First-principles data

PbF₃ (001) (Fm3̄m, no. 225) (film 13.5 angstroms in thickness) was studied in r²SCAN+rVV10+SOC, where its surface energy per unit area equals 0.21 J m-2.
Within DFT-PBEsol, La₂Ag₂SiSn (P3m1, no. 156) is found to have a density of states within about 0.4 eV of the Fermi energy of 0.299 states/eV per atom.
A 2D sheet of 4H-AgI (4 monolayers) was studied in DFT-r2SCAN, where its directionally averaged hole effective mass (harmonic mean) equals 0.531 m_e.
Ta_Hf in HfMoCr₄ (F4̄3m, no. 216) (site fraction 1/4) was studied in BEEF-vdW, where its density of states within about 0.4 eV of the Fermi energy equals 1.195 states/eV per atom.
ScGeSbTe₄ (Cm, no. 8) was studied in r²SCAN+rVV10, where its volume equals 29.9 Å3/atom.
Within MS2, Cs₂AgBiBr₆ (Fm3̄m, no. 225) (remark: doubtful: it includes the strain energy of another functional's geometry) is found to have a formation enthalpy of -1.25 eV/atom.
Ga₄AlAs₅ (I4̄, no. 82) was studied in DFT-PBEsol, where its volume equals 23.0 Å3/atom.
Within DFT-HSE06, CaPb₄Te₅ (I4/m, no. 87) is found to have a formation enthalpy of -0.74 eV/atom.
HgZn₂Se₂Te (P3m1, no. 156) was studied in DFT-PBEsol, where its softest optical mode frequency at q = 0 (negative if unstable) equals 26.52 cm-1.
Within vdW-DF-cx, V₃AgS₆ (112̄0) (R3̄, no. 148) (film 8.2 angstroms in thickness) (remark: doubtful: it includes the strain energy of another functional's geometry) is found to have a surface energy per unit area of 0.55 J m-2.
A 2D sheet of SbSe (C2/m, no. 12) (3 monolayers) was studied in rev-vdW-DF2, where its work function Φ equals 5.10 eV.
Hg_In (site 3 of 3) in YIn₆GaN₈ (P4̄2m, no. 111) (site fraction 1/12) was studied in DFT-PBEsol, where its substitution energy equals 3.08 eV.
Within DFT-PBEsol, RbNaCuP (P2₁/m, no. 11) is found to have a mass per unit volume of 3.328 g/cm3, an average distance from each atom to its closest neighbor of 2.687 Å, a cell length a of 6.133 Å, a cell parameter along the b axis of 5.260 Å, a c-axis length of 6.396 Å and a β angle of the conventional unit cell of 101.0 degrees.
Within DFT-HSE06, N substituting for P (site 2 of 4) in In7P4AsSb2 (Cm) (1 in 12) is found to have a theoretical E_LUMO − E_HOMO of 0.180 eV.
A 2D sheet of InClBr₂ (C2, no. 5) (3 monolayers) was studied in HSE06+D3, where its IP equals 8.26 eV.
Neutral Vac_V (next to 7 V and 1 Zn) in V₇Zn (R3̄m, no. 166) (32-atom supercell, Zn-rich conditions) was studied in DFT-PBEsol, where its formation energy equals 2.51 eV.
Within PET-OMat-S (machine-learned potential), YPd₂Zn₄ (P4₂/mnm, no. 136) is found to have a single-crystal elastic constant C44 of 18.38 GPa, a Hill-averaged Poisson ratio of 0.387, a longitudinal sound velocity v_l (polycrystalline) of 4.010 km s⁻¹, a transverse elastic wave velocity in the polycrystal of 1.721 km s⁻¹ and a θ_D^el of 224.2 K.
Within DFT-r2SCAN, neutral Hᵢ in RhCo₃ (P6₃/mmc, no. 194) (24-atom supercell, Co-rich conditions) is found to have a formation energy of 0.10 eV.
CoAsO₄ (Imma, no. 74) was studied in PET-OMat-S (machine-learned potential), where its volume equals 10.8 Å3/atom.
Within TM, LaRhPdSi2 (I-4m2) is found to have a density of states within about 0.4 eV of the Fermi energy of 0.725 states/eV per atom.
half-Heusler TiIrAs was studied in r²SCAN-L, where its electron effective mass equals 0.22 m_e.
CoPt₄Ni₃Si₈ (Pm, no. 6) was studied in DFT-HSE06, where its density of states within about 0.4 eV of the Fermi energy equals 0.187 states/eV per atom.
Within MACE-MPA-0 (machine-learned potential), CrRh2 (P-62m) is found to have a single-crystal elastic constant C44 of 99.23 GPa, a Hill-averaged Poisson ratio of 0.306, a longitudinal sound velocity v_l (polycrystalline) of 6.048 km s⁻¹, a transverse elastic wave velocity in the polycrystal of 3.198 km s⁻¹ and a θ_D^el of 449.3 K.
Within DFT-HSE06, Ge_Ga in ScZn₂Ga (P4/mmm, no. 123) (doped with 25% germanium) is found to have a density of states within about 0.4 eV of the Fermi energy of 0.368 states/eV per atom.
Within DFT-HSE06, neutral V_O (4-fold site) in Hf₃ZrO₈ (P4̄2m, no. 111) (supercell of 24 atoms) (remark: doubtful: the result may have an error that comes from the set-up or the analysis) is found to have an average outward relaxation of the first-neighbor shell around the defect of -0.066 Å.
A sheet of Hf2Pt2S3Se5 (Cm) (1 layer) was studied in DFT (LDA), where its theoretical minimum direct energy gap equals 0.711 eV.
Within DFT-HSE06, neutral V_Cu (site 3 of 5) in NiCu₇ (P2/m, no. 10) (supercell of 32 atoms) is found to have a density of states within about 0.4 eV of the Fermi energy of 0.276 states/eV per atom.
Within DFT-r2SCAN, Hf substituting for Nb (site 1 of 2) in monoclinic Nb6C5 (C2/m) (1 in 18) is found to have a density of states within about 0.4 eV of the Fermi energy of 0.321 states/eV per atom.
Within r²SCAN+SOC, a neutral Ti-on-Hf antisite (site 3 of 3) in Hf5TiN6 (P2/m) (24-atom cell) is found to have a density of states within about 0.4 eV of the Fermi energy of 0.342 states/eV per atom.
Within HSEsol, La₄AgAuSi₄ (Cm, no. 8) is found to have a theoretical band gap of 0.00 eV.
V substituting for Hf in HfSe3 (P21/m) (1 in 8) was studied in HSE06+D3(BJ), where its total magnetic moment per cell equals 1.561 μB and its largest on-site spin moment equals 1.680 μB.
Within DFT-r2SCAN, Y₆Bi₅Te (C2/m, no. 12) is found to have a volume of 31.2 Å3/atom.